According to HSE, a cadmium substitutional on strontium in O4SnSr2 (space group P42/ncm, tetragonal) (1 in every 8 substituted) has a substitutional energy of 4.21 eV.
According to MS-B86bl, a neutral Zr vacancy in ZrNi2Zn3 (space group P6/mmm) (36-atom cell) has an average DOS within approximately ±0.4 eV of the Fermi level of 0.620 states/eV per atom.
At the GGA-PBEsol level, AgInMgSe3 (space group Cm, monoclinic) shows a Debye characteristic temperature from elastic data of 185.6 K.
According to GGA-PBEsol, a mercury substitutional on silver in AgAsSe4Tl2 (space group P1, triclinic) (1 in every 4 substituted) has a substitutional energy of 0.54 eV.